Crystal & Symmetry & Case & Functional & Result \\
\hline
TlCaTmBr6 & P-31c, #163 & - & r2SCAN+rVV10 & ab-plane hole mass 0.82 m0; hole effective mass along [001] 0.76 m0 \\
P2S3 & Pmn2_1, #31 & - & HSE06 & calculated Eg (direct) 3.30 eV; calculated SOC-corrected band gap 3.18 eV \\
Fr3SbH2 & P-1, #2 & Sb-121 Moessbauer spectrometry & r2SCAN+rVV10 & isomeric shift of Sb referred to InSb 0.51 mm/s; eQV_zz(Sb) -18.39 mm/s; principal EFG component Vzz at the Sb site 41.9 ×10²¹ V/m²; asymmetry parameter of the electric field gradient at Sb 0.07 \\
Cu2CdSnSe2S2 & Fmm2, #42 & - & r2SCAN & average Bader volume per Cu atom 14.9 Å³; average Bader volume per Cd atom 20.7 Å³; average Bader volume per Sn atom 20.5 Å³; average Bader volume per Se atom 29.8 Å³; average Bader volume per S atom 25.9 Å³ \\
CsRbSiTeS2 & C2/m, #12 & - & r2SCAN+rVV10 & nearest-neighbour bond length d(Si–S) 2.07 Å; nearest-neighbour bond length d(Si–Te) 2.46 Å; nearest-neighbour bond length d(Rb–S) 3.34 Å; nearest-neighbour bond length d(Cs–S) 3.52 Å \\
ordered In0.5Ga2.5As2 & R3m, #160 & - & HSE06 & calculated SOC-corrected band gap 0.00 eV \\
C6H7BrN2O3Pb & P2_1/c, #14 & - & r2SCAN+rVV10 & hole effective mass along [010] 1.2 m0; hole eff. mass (a direction) 1.3 m0; out-of-plane hole effective mass (⊥ ab) 4.4 m0 \\
Ni5Ga6 & Immm, #71 & - & r2SCAN & density of states at the Fermi level 0.40 per eV per atom \\
Ca2Pd3GeSi4 & P-4m2, #115 & - & r2SCAN & plasma frequency ωp 4.53 eV; √⟨v_F²⟩ 6.59 ×10⁵ m/s; ρ0λ product 17.2 ×10⁻¹⁶ Ω m²; minimum plasma frequency 2.80 eV; maximum Drude plasma frequency 5.18 eV; product of resistivity and electron mean free path along the most favourable axis 13.5 ×10⁻¹⁶ Ω m² \\
SrMgZn2Al2 & P-3m1 & - & r2SCAN & spectral extent of optical hyperbolicity 0.00 eV; interband ε2 averaged over 800–2500 nm 23 \\
CaMgRu2Ge2 & P4mm, #99 & - & r2SCAN & interband ε2 averaged over 800–2500 nm 18 \\
MgSbSe2Br & C2/m & - & r2SCAN+rVV10 & atomic volume 25.9 A^3/atom \\
C13H13AgN2O2S & P-1 & - & r2SCAN+rVV10 & 11 component of the elastic stiffness tensor in Voigt notation 18.7 GPa; 12 component of the elastic stiffness tensor in Voigt notation 8.6 GPa; 13 component of the elastic stiffness tensor in Voigt notation 12.4 GPa; 22 component of the elastic stiffness tensor in Voigt notation 33.0 GPa; 23 component of the elastic stiffness tensor in Voigt notation 10.6 GPa; 33 component of the elastic stiffness tensor in Voigt notation 28.3 GPa \\
AcGeSbO6 & P-31c, #163 & Sb-121 Moessbauer spectrometry & r2SCAN & isomeric shift of Sb referred to InSb 8.03 mm/s; eQV_zz(Sb) -1.40 mm/s; principal EFG component Vzz at the Sb site 3.20 ×10²¹ V/m²; asymmetry parameter of the electric field gradient at Sb 0.00 \\
Cs2KErF6 & I4/m, #87 & - & r2SCAN & atomic volume 20.7 A^3/atom \\
Au3Sb2 & C2/c, #15 & - & r2SCAN & worst-axis ρ0λ 23.5 ×10⁻¹⁶ Ω m² \\
CaFe2F10 & Pc & - & r2SCAN+U & principal EFG component Vzz at the Ca site -0.65 ×10²¹ V/m²; asymmetry parameter of the electric field gradient at Ca 0.27; modulus of the calcium nuclear quadrupole coupling e²Qq/h 0.645 MHz; highest Ca NQR frequency 0.137 MHz \\
MnIr5Al6 & Cmmm, #65 & - & r2SCAN & mean Bader charge on manganese atoms -0.61 e; mean Bader charge on iridium atoms -2.56 e; mean Bader charge on aluminum atoms 2.23 e \\
Sr2Au5Sb3 & Ibam, #72 & - & r2SCAN+rVV10 & plasma frequency ωp 2.88 eV; √⟨v_F²⟩ 4.91 ×10⁵ m/s; ρ0λ product 31.5 ×10⁻¹⁶ Ω m²; minimum plasma frequency 2.74 eV; maximum Drude plasma frequency 3.05 eV; product of resistivity and electron mean free path along the most favourable axis 28.7 ×10⁻¹⁶ Ω m² \\
Lu2Zn17 & P6_3/mmc, #194 & - & r2SCAN & plasma frequency ωp 4.14 eV; √⟨v_F²⟩ 6.49 ×10⁵ m/s; ρ0λ product 20.1 ×10⁻¹⁶ Ω m²; minimum plasma frequency 4.08 eV; maximum Drude plasma frequency 4.25 eV; product of resistivity and electron mean free path along the most favourable axis 19.4 ×10⁻¹⁶ Ω m² \\
MnPd3O8 & R-3m & - & r2SCAN & Néel transition temperature 48 K; mean-field transition temperature TMF 65 K; ΘCW -65 K; total magnon bandwidth W_mag 11 meV; largest spin-wave velocity 8.0 km/s; slowest magnon speed 4.3 km/s \\
Ag3NbTe2Se2 & Cmm2 & - & r2SCAN+rVV10 & valence-band separation Ev1 − Ev2 0.03 eV \\
Ru3Ir7 & C2/m & - & r2SCAN & D(EF) with spin-orbit interaction 0.81 per eV per atom; spin-orbit-corrected cohesive energy E_coh 6.35 eV/atom \\
BaLuCuFeO5 & P4mm, #99 & - & r2SCAN+U shifted to the HSE06 gap & n(E ⊥ c) at 589 nm 2.42; RI at 589 nm (along c) 2.07 \\